First-principles data

r2SCAN meta-GGA run on regular Si-N bond near the interface of nitrided SiO2 on Si(001), 1.5 Å into the amorphous SiO2 from interface 1, total charge 0, reaction: Si-N + HF → Si-F + H-N (remark: one path at one site in one model; may include a change elsewhere in the stack; not checked against measurements) finished: forward barrier = 0.63 eV, reverse barrier = 1.31 eV, reaction energy (final less initial state) = -0.68 eV
HSE06 hybrid DFT run on host Si-O bond close to the interface of an amorphous La2O3 film on amorphous SiO2, 2.7 Å into the amorphous SiO2 from interface 1, total charge 0, reaction: Si-O + H2 → Si-H + H-O (remark: one path at one site in one model; may include a change elsewhere in the stack; not checked against measurements) finished: forward barrier = 1.84 eV, reverse barrier = 1.86 eV, reaction energy (final less initial state) = -0.02 eV
HSE06 hybrid DFT run on vacant N site near the junction of Si2N2O with the (001) surface of Si, 4.3 Å into the amorphous Si2N2O from interface 1, total charge +1, reaction: among the atoms of the N vacancy + H2, a step that breaks Si-Si and H-H and forms N-Si, Si-H, Si-H and Si-H (remark: one path at one site in one model; a more direct path may be much lower; the H2 is bound to the site; not checked against measurements) finished: forward barrier = 0.10 eV, reverse barrier = 1.07 eV
r2SCAN meta-GGA run on a regular Si-O bond near the interface of amorphous SiO2 on amorphous InGaZnO4 (model 2), 0.8 Å into the amorphous SiO2 from interface 2, total charge 0, reaction: Si-O + H2O → Si-OH + H-O (remark: one path at one site in one model; an end point may not be fully relaxed; more than one step, with one saddle converged; not checked against measurements) finished: forward barrier = 1.09 eV
HSE06 hybrid DFT run on a-HfO2/a-InGaZn4O7 interface with a nearby oxygen vacancy, 0.1 Å into the amorphous InGaZn4O7 from interface 2, total charge +2, reaction: H in the O vacancy + H on a nearby anion → the vacancy + H2 (remark: one path at one site in one model; not checked against measurements) finished: forward barrier = 1.05 eV, reverse barrier = 0.08 eV, reaction energy (final less initial state) = 0.97 eV
r2SCAN meta-GGA run on a-Al2O3/a-InGaZn4O7 interface with a nearby oxygen vacancy, 0.2 Å into the amorphous Al2O3 from interface 1, total charge 0, reaction: the O vacancy + H2 → 2 H on its cations (remark: one path at one site in one model; not checked against measurements) finished: forward barrier = 0.59 eV, reverse barrier = 1.42 eV, reaction energy (final less initial state) = -0.83 eV
HSE06 hybrid DFT run on unsaturated bond on three-coordinate Si (nearest neighbors Ge, O and Si) near the boundary between SiO2 and the (001) face of Si0.5Ge0.5 strained to the lattice parameter of Si, 0.7 Å into the Si0.5Ge0.5 from interface 2, total charge +1, reaction: among the atoms of Si-H + H in a bond of the channel, a step that breaks Si-H and Si-H and forms Si-Si and H-H (remark: one path at one site in one model; a more direct path may be much lower; the H2 is bound to the site; this method missed its lab check) finished: forward barrier = 1.06 eV, reverse barrier = 0.67 eV
r2SCAN meta-GGA run on regular O atom near the interface of amorphous Al2O3 on bixbyite In2O3(001), 1.9 Å into the amorphous Al2O3 from interface 2, total charge +1, reaction: O-H → H on another O, sought towards the channel's middle (remark: one path at one site in one model; not checked against measurements) finished: forward barrier = 0.28 eV, reverse barrier = 0.77 eV, reaction energy (final less initial state) = -0.48 eV
HSE06 hybrid DFT run on nitrogen vacancy near the SiO2/GaN(1-100) interface, 3.3 Å into the GaN from interface 1, total charge +2, reaction: H in the N vacancy → the vacancy + H on a nearby anion (remark: one path at one site in one model; not checked against measurements) finished: forward barrier = 2.03 eV, reverse barrier = 1.20 eV, reaction energy (final less initial state) = 0.84 eV
HSE06 hybrid DFT run on unsaturated Si bond on an Si atom bonded to one Ge, one O and one Si near the interface of HfO2/SiO2 on Si0.75Ge0.25(001) with the in-plane lattice constant of Si, 0.6 Å into the Si0.75Ge0.25 from interface 1, the upper (001) face of Si0.75Ge0.25 against SiO2, total charge 0, reaction: Si-H → H in one of that atom's back bonds (remark: one path at one site in one model; this method missed its lab check) finished: forward barrier = 2.21 eV, reverse barrier = 0.04 eV, reaction energy (final less initial state) = 2.17 eV
HISS run on oxygen vacancy near the Al2O3/Al0.25Ga0.75N(0001) interface, 0.8 Å into the amorphous Al2O3 from interface 1, the Ga face, (0001), of Al0.25Ga0.75N against Al2O3, total charge +2, reaction: H in the O vacancy + H on a nearby anion → the vacancy + H2 (remark: one path at one site in one model; not checked against measurements) finished: forward barrier = 1.27 eV, reverse barrier = 0.17 eV, reaction energy (final less initial state) = 1.10 eV
r2SCAN+rVV10 run on a-HfO2/a-InGaZnO4 interface with a nearby oxygen vacancy, 0.5 Å into the amorphous InGaZnO4 from interface 2, total charge 0, reaction: the O vacancy + H2 → 2 H on its cations (remark: one path at one site in one model; the H2 is bound to the site; the start is hardly a minimum; the reactants have a lower arrangement; not checked against measurements) finished: forward barrier = 0.03 eV, reaction energy (final less initial state) = -0.58 eV
LC-ωPBE run on threefold-coordinated C atom with one dangling bond and three Si neighbours, near the interface between SiO2 and the polar (0001) and (000-1) faces of 4H-SiC (model no. 4), 0.8 Å into the 4H-SiC from interface 2, the C face, (000-1), of 4H-SiC against SiO2, total charge 0, reaction: C• + H2 → C-H + H (remark: one path at one site in one model; the same calculation in HSE06 missed its lab check) finished: forward barrier = 0.16 eV
HSE06 hybrid DFT run on an O vacancy near the interface of SiO2 on Si0.75Ge0.25(001) strained to Si, 0.9 Å into the Si0.75Ge0.25 from interface 1, total charge 0, reaction: Si-Si + HF → Si-F + H-Si (remark: one path at one site in one model; the reactants have a lower arrangement; not checked against measurements) finished: forward barrier = 0.80 eV, reaction energy (final less initial state) = -1.58 eV
RPBE run on regular Si-O bond near the interface of monoclinic HfO2(001) on amorphous SiO2, 0.6 Å into the amorphous SiO2 from interface 1, total charge 0, reaction: Si-O + H2 → Si-H + H-O (remark: one path at one site in one model; the bonds that change differ from those named; may include a change elsewhere in the stack; more than one step, with one saddle converged; not checked against measurements) finished: forward barrier = 2.52 eV, reverse barrier = 1.03 eV
HSE06 hybrid DFT run on near-interface Si dangling bond with three C back-bonds at Al2O3/4H-SiC(0001), 0.8 Å into the 4H-SiC from interface 1, the Si face, (0001), of 4H-SiC against Al2O3, total charge 0, reaction: Si• + H2O → Si-OH + H (remark: one path at one site in one model; an end point may not be fully relaxed; more than one step, with one saddle converged; not checked against measurements) finished: forward barrier = 0.27 eV